First-principles data

DFT-LDA run on ordered Ge0.7Si0.3 (space group No. 8), V(Si)^× (site 3 of 3), 30-atom cell, Si-rich (remark: doubtful: it includes the strain energy of another functional's geometry) finished: formation enthalpy = 2.66 eV
DFT-LDA run on PdFeSi4 (space group No. 166), V(Pd)^×, 24-atom cell, from the pure elements (remark: doubtful: it includes the strain energy of another functional's geometry) finished: formation enthalpy = 3.05 eV
PET-MAD-S 1.6+D3(BJ) (machine-learned potential) run on BiSeI (space group No. 62), Se(i)^×, 24-atom cell, from the pure elements finished: formation enthalpy = 1.35 eV
DFT (PBEsol) run on Zr3Rb2OF12 (space group No. 166), V(Rb)^× (site 3 of 3), 36-atom cell, from the pure elements finished: formation enthalpy = 6.83 eV
DFT-LDA run on ordered In0.25Ga0.75Te0.25Se0.75 (space group No. 156), Ga(i)^×, under -2.4% of biaxial strain in the (0001) plane (on the ordered crystal's own axes), 32-atom cell, from the pure elements (remark: doubtful: it includes the strain energy of another functional's geometry) finished: formation enthalpy = 1.05 eV
DFT-LDA run on ordered Hf0.5Zr0.5N (space group No. 187), Hf(Zr)^×, 36-atom cell, from the pure elements (remark: doubtful: it includes the strain energy of another functional's geometry) finished: formation enthalpy = -0.01 eV
DFT (PBEsol) run on Sn2Ge5Si5 (space group Pm), neutral Ge vacancy (site 3 of 5), 24-atom cell, from the pure elements (remark: doubtful) finished: formation enthalpy = 2.31 eV
DFT (PBE) run on ZrHf2S4Te2, Te(Hf)^× in a sheet, 36-atom cell, from the pure elements (remark: doubtful: it includes the strain energy of another functional's geometry) finished: formation enthalpy = 4.58 eV
PET-MAD-S 1.6 (machine-learned potential) run on NbScB2 (space group No. 31), V(B)^× (site 2 of 2), 32-atom cell, from the pure elements finished: formation enthalpy = 2.92 eV
DFT (PBEsol) run on NiPdSi4 (space group No. 166), V(Pd)^×, 24-atom cell, from the pure elements finished: formation enthalpy = 1.98 eV
r2SCAN meta-GGA run on PtBaSi3 (space group No. 107), Pt(i)^×, 25-atom cell, from the pure elements finished: formation enthalpy = 0.81 eV
DFT (PBEsol) run on GeP3 (space group R-3m), neutral Ge-on-P antisite, 32-atom cell, Ge-rich finished: formation enthalpy = 0.27 eV
DFT (PBEsol) run on ordered Sn0.25Si0.75 (space group No. 166), V(Si)^× (next to 1 Si and 3 Sn), 32-atom cell, Si-rich finished: formation enthalpy = 1.09 eV
DFT (PBE) run on Hf3ZrO8 (space group P-42m), neutral Hf interstitial, 24-atom cell, from the pure elements (remark: doubtful) finished: formation enthalpy = 4.03 eV
PET-OMat-S (machine-learned potential) run on InGaPAs (space group C222), neutral In vacancy, under -2.4% of biaxial strain in the (110) plane (on the ordered crystal's own axes), 32-atom cell, from the pure elements finished: formation enthalpy = 2.91 eV
MACE-MPA-0 (machine-learned potential) run on CdZn11 (space group Pmm2), neutral Zn vacancy (site 4 of 7), 24-atom cell, Zn-rich (remark: doubtful: it relaxed to a cell whose proportions differ from the given one's by over 8%) finished: formation enthalpy = 0.32 eV
DFT-LDA run on ordered W0.5Mo0.5SeTe (space group No. 156), Cu(i)^×, 24-atom cell, from the pure elements (remark: doubtful: it includes the strain energy of another functional's geometry) finished: formation enthalpy = 1.47 eV
r2SCAN meta-GGA run on BiSbTe3, Bi(Sb)^× in a sheet, 20-atom cell, from the pure elements (remark: doubtful: it includes the strain energy of another functional's geometry) finished: formation enthalpy = -0.36 eV
DFT (PBE) run on SiC (space group I4/mmm), neutral Si-on-C antisite, under +2% of biaxial strain in the (001) plane, 32-atom cell, Si-rich (remark: doubtful: it includes the strain energy of another functional's geometry) finished: formation enthalpy = 5.49 eV
DFT (PBE) run on Hf2Mo2C3 (space group R3m), neutral Hf vacancy (3-fold site), 28-atom cell, from the pure elements (remark: doubtful: it includes the strain energy of another functional's geometry) finished: formation enthalpy = 3.86 eV
PET-OMat-S (machine-learned potential) run on InScYN3 (space group No. 107), V(N)^× (next to 4 In, 1 Sc and 1 Y), 30-atom cell, from the pure elements finished: formation enthalpy = 1.39 eV
PET-MAD-S 1.6 (machine-learned potential) run on GeSi13 (space group No. 8), Ge(Si)^× (site 3 of 13), 42-atom cell, Si-rich finished: formation enthalpy = 0.00 eV
r2SCAN meta-GGA run on SnBiSbTe4, neutral Bi-on-Sb antisite in a sheet, 28-atom cell, from the pure elements (remark: doubtful: it includes the strain energy of another functional's geometry) finished: formation enthalpy = -0.37 eV
PET-OMat-S (machine-learned potential) run on Al4GaInP6 (space group No. 21), Li(i)^×, 24-atom cell, from the pure elements finished: formation enthalpy = -0.19 eV